Calculations on the breaking of the Sn-O bond in a cluster model of SnO, Sn(OH)-OSnOH, by HF with H3O⁺ participation in the aqueous phase (with 3 extra waters treated explicitly, 1 mol L⁻¹ preassembled etchant, metal first coordinates the incoming group) with ωB97M-V/SMD//B3LYP-D4 (remark: this method missed its lab check; includes the metal's uptake of water; the metal may hold too few waters; forms with a further bridge, which can be much lower, were left out) yield a free energy of the pre-reaction complex with respect to the isolated reactants at 25 °C of -138.0 kJ mol⁻¹, a G(TS1) − G(separated reactants) for Sn–F formation at 25 °C of -118.9 kJ mol⁻¹, a ΔG(INT) relative to isolated reactants (bond unbroken, new metal-bound group other than H₂O, T = 25 °C) of -163.1 kJ mol⁻¹ and a relative free energy of the product complex (PC) at 25 °C, with the sum of the isolated reactants set to zero of -143.1 kJ mol⁻¹.